formula	space group	case	method	remark	result
Zr-Ir-Pt compound Zr<sub>4</sub>IrPt	P4/mcc	neutral platinum interstitial (Pt<sub>i</sub>), periodic cell with 24 atoms	vdW-DF-C09	doubtful: the average over energy may be far from the value at the Fermi level itself, and can even change the other way	density of states within about 0.4 eV of the Fermi energy 1.037 states/eV per atom
lanthanum copper silicide LaCu<sub>6</sub>Si<sub>2</sub>	P4/mmm	-	PBEsol	-	density of states within about 0.4 eV of the Fermi energy 0.361 states/eV per atom
nickel orthosilicate spinel	-	nickel-site rhodium (Rh<sub>Ni</sub>), 1/16 substitution	r2SCAN+rVV10	-	maximum local spin moment 1.683 μB
gallium tantalate	I4<sub>1</sub>md	(110) face, 11.6 Å thick	HSE06	-	E<sub>surf</sub> 1.06 J/m²
gallium aluminum phosphide Ga<sub>6</sub>AlP<sub>7</sub>	I-4m2	-	r2SCAN	-	cell parameter a 3.858 Å; c-axis length 38.13 Å
Mo-Ir compound MoIr<sub>2</sub>	Pnma	(100) face, 7.1 Å thick	r2SCAN	-	theoretical band gap 0.00 eV
silver bismuth oxide Ag<sub>2</sub>BiO<sub>3</sub>	Pnn2	oxygen-site bromine (Br<sub>O</sub>) (site 1 of 3), 1/12 substitution	OFR2	doubtful: it includes the strain energy of another functional's geometry	energy of substitution 0.32 eV
Cd2Sn2AsP3	Fmm2	-	HSE06	doubtful: it includes the strain energy of another functional's geometry	E<sub>form</sub> -0.14 eV per atom
BaSrMg2Si2	P4mm	neutral Mg-on-Ba antisite, 24-atom cell	HSE06	-	density of states within about 0.4 eV of the Fermi energy 0.080 states/eV per atom
Ca2SF2	-	(11-20) film, about 10 Å thick (on the ordered crystal's own axes), with Zn for the outermost Ca	HSE06	-	valence band maximum below the vacuum level 7.15 eV
Fe2Co5Si	Pbam	neutral Si-on-Fe antisite, 32-atom cell	r2SCAN+rVV10	-	density of states within about 0.4 eV of the Fermi energy 0.585 states/eV per atom; spin polarisation near the Fermi level -38.15 %; net spin magnetization integrated over the cell 47.87 μB; maximum local spin moment 3.023 μB
A15 V<sub>3</sub>Al	-	-	HSE03+SOC	-	density of states within about 0.4 eV of the Fermi energy 1.225 states/eV per atom
Mg<sub>6</sub>SSe<sub>5</sub>	C2/m	(010) face, 11.5 Å thick	r2SCAN	-	E<sub>surf</sub> 0.78 J/m²
strontium titanium oxide Sr<sub>2</sub>Ti<sub>3</sub>O<sub>8</sub>	C2/m	-	r2SCAN+D3(BJ)-ATM	-	theoretical widest DOS gap near the Fermi level E<sub>F</sub> 3.253 eV; theoretical E<sub>gap</sub> (HOMO-LUMO) 3.253 eV
HfZrBiSb	-	(11-20) film, about 10 Å thick	LDA	-	density of states within about 0.2 eV of the Fermi energy 0.696 states/eV per atom
Mn7P4	P-6m2	-	HSE06	-	density of states within about 0.4 eV of the Fermi energy 0.275 states/eV per atom; spin polarisation near the Fermi level -14.60 %; maximum local spin moment 4.077 μB
W2C	-	(11-20) film, about 10 Å thick, with Nb for the outermost W	HSE06	-	theoretical band gap 0.00 eV
Sr-Zr-Pt compound SrZrPt<sub>2</sub>	P4/mmm	(110) face, 9.6 Å thick	HISS	doubtful: it includes the strain energy of another functional's geometry	E<sub>surf</sub> 0.90 J/m²
In<sub>6</sub>P<sub>5</sub>As	Pmm2	indium-site zinc (Zn<sub>In</sub>) (site 4 of 4), 1/12 substitution	PBEsol	-	energy of substitution 0.55 eV
Ti-Mo-Rh compound Ti<sub>2</sub>Mo<sub>2</sub>Rh	I4/mmm	molybdenum-site niobium (Nb<sub>Mo</sub>), 1/10 substitution	PBEsol	-	density of states within about 0.4 eV of the Fermi energy 0.546 states/eV per atom
Ta3Mo	P4/nmm	-	optB88-vdW	-	density of states within about 0.4 eV of the Fermi energy 1.103 states/eV per atom
La<sub>2</sub>GeI<sub>2</sub>	P-3m1	nanosheet, 1 layer thick	HISS	-	theoretical direct band gap 0.957 eV; directional harmonic mean hole mass ⟨1/m<sub>h</sub>*⟩⁻¹ 0.593 m₀
niobium diselenide	P6<sub>3</sub>/mmc	niobium-site copper (Cu<sub>Nb</sub>) (site 2 of 2), 1/12 substitution	mBEEF	-	density of states within about 0.4 eV of the Fermi energy 0.628 states/eV per atom
Nb-Ir compound NbIr	P2<sub>1</sub>/m	(001) face, 4.9 Å thick	r2SCAN	-	density of states within about 0.2 eV of the Fermi energy 0.655 states/eV per atom
barium magnesium germanide Ba<sub>2</sub>Mg<sub>6</sub>Ge<sub>3</sub>	P31m	-	r2SCAN+SOC	-	density of states within about 0.4 eV of the Fermi energy 0.357 states/eV per atom
Pd5AuAs	P4/mmm	-	HISS	-	density of states within about 0.4 eV of the Fermi energy 0.320 states/eV per atom
In<sub>6</sub>Ga<sub>2</sub>P<sub>2</sub>As<sub>5</sub>Te	P3m1	large pair separation	PET-MAD-S 1.6 (machine-learned potential)	-	pairwise interaction energy ΔE<sub>int</sub> (positive = repulsive) 0.559 eV
Hf2Si	I4/mcm	Cd substituting for Si, 12.5% Cd	LAK	-	density of states within about 0.4 eV of the Fermi energy 0.485 states/eV per atom
Pt-Ag compound PtAg<sub>8</sub>	I4/mmm	(001) face, 6.0 Å thick	r2SCAN+SOC	doubtful	density of states within about 0.2 eV of the Fermi energy 0.352 states/eV per atom
KN2O2SF5	P21/m	Se substituting for S, 1 in 4	evGW0@r2SCAN	-	theoretical widest DOS gap near the Fermi level E<sub>F</sub> 6.564 eV; theoretical E<sub>gap</sub> (HOMO-LUMO) 6.564 eV
zirconium titanium iodide ZrTiI<sub>4</sub>	-	nanosheet	HISS	-	valence band maximum below the vacuum level 4.42 eV
Ge<sub>7</sub>S<sub>2</sub>SeTe<sub>4</sub>	Cm	neutral sulfur vacancy defect (v<sub>S</sub>) (site 1 of 2), 42-atom supercell, referenced to the pure elements	PBEsol	-	formation enthalpy 2.12 eV